crystal & space group & case & theory & remark & electron affinity [eV] & experiment \\
\hline
tetragonal NbRb2O3F (100) & I4mm, tetragonal & 6.0 Å film & r²SCAN & - & 2.82 & - \\
monoclinic BiPbO2F (100) & P21/m, monoclinic & 12.3 Å film & MS-B86bl & - & 2.29 & - \\
trigonal Al3GaAs2Sb2 (11-20) & P3m1, trigonal & 6.3 Å film & LDA & - & 4.55 & - \\
tetragonal SrTe2 (100) & I4/mcm, tetragonal & 10.4 Å film & N12-SX & - & 3.26 & - \\
orthorhombic PbTe2 (001) & Pnnm, orthorhombic & 4.7 Å film & r²SCAN & - & 3.58 & - \\
monoclinic PtSSe & C2/m, monoclinic & 2D sheet, 4 layers & rVV10 & - & 5.06 & - \\
Zn2SrAs2 & - & slab model of the (100) surface, about 8 Å thick (on the ordered crystal's own axes), with P for the outermost As & r²SCAN & - & 3.36 & - \\
monoclinic SnGe4Te5 (010) & Cm, monoclinic & 6.3 Å film & r2SCAN+rVV10 & - & 4.32 & - \\
NbS2Br2 & - & iodine dopant on a bromine site (I(Br)) in a sheet, 1 in 12 & GGA-PBEsol & - & 3.99 & - \\
tetragonal GaCd2AgS4 (100) & I-42m, tetragonal & 14.4 Å film & r²SCAN & - & 5.02 & - \\
monoclinic Ni3Ca2O8 (110) & C2/m, monoclinic & 10.0 Å film & r²SCAN & - & 4.93 & - \\
trigonal Ce2N2Se (10-11) & P-3m1, trigonal & 15.1 Å film & HSE06 & - & 1.34 & - \\
rhombohedral TaSe2H & R3m, rhombohedral & 2D sheet, 1 layer & LAK & - & 3.47 & - \\
monoclinic GaInBP3 (010) & Cm, monoclinic & 7.3 Å film & LDA & - & 4.72 & - \\
PtTiSe4 & - & 2D sheet & GGA-PBEsol & - & 4.72 & - \\
α-Ga2O3 (11-20) & - & 5.0 Å film & r2SCAN+rVV10 & - & 5.06 & Ga2O3 (C2/m): electron affinity 4 eV \\
AgBSe2 & - & neutral silver on the selenium site (Ag(Se)) (3-fold site) in a sheet, 32-atom cell & HSE12 & doubtful & 3.74 & - \\
Tl2Se5 & C2/m & (010) surface, 12.3 Å film & BEEF-vdW & - & 4.31 & - \\
Mg2SSe & Pmmn & (100) surface, 5.6 Å film & GGA-PBEsol & - & 4.24 & - \\
rhombohedral VLa2MgO6 (11-20) & R-3, rhombohedral & 5.5 Å film & HSE06 & - & 1.90 & - \\
monoclinic SnMn2Sr2O8 (110) & C2/m, monoclinic & 5.2 Å film & HSE06 & - & 3.00 & - \\
orthorhombic Al4GaP2As3 (100) & Imm2, orthorhombic & 5.9 Å film & GGA-PBEsol & - & 5.16 & - \\
OsTe2 & Pnnm & (010) surface, 6.4 Å film & r2SCAN+rVV10 & - & 4.82 & - \\
monoclinic Ti2ZrHfS8 & C2/m, monoclinic & 2D sheet, 1 layer & r2SCAN+D3(BJ) & - & 5.69 & - \\
tetragonal Hg4CdSe2Te3 (100) & I-4m2, tetragonal & 9.0 Å film & GGA-PBEsol & - & 4.49 & - \\
monoclinic SnCd2Cs2Te4 (010) & C2/m, monoclinic & 4.6 Å film & r²SCAN & - & 2.65 & - \\
tetragonal GaInTe2 (101) & I4/mcm, tetragonal & 5.2 Å film & HSE06 & - & 4.07 & - \\
Mo3S5Te & - & selenium dopant on a sulfur site (Se(S)) (site 3 of 5) in a sheet, 1 in 15 & GGA-PBEsol & doubtful & 3.67 & - \\
monoclinic FrAsH (010) & C2/m, monoclinic & 5.7 Å film & HSEsol & - & 0.86 & - \\
RbLiZnO2 & C2/m & (100) surface, 14.3 Å film & r²SCAN & - & 0.80 & - \\
AlAg2F5 & - & slab model of the (010) surface, about 14 Å thick (on the ordered crystal's own axes), with Br for the outermost F & r²SCAN & - & 5.81 & - \\
AsS2 & C2 & sheet, 1 layer & r2SCAN+D3(BJ) & - & 3.39 & - \\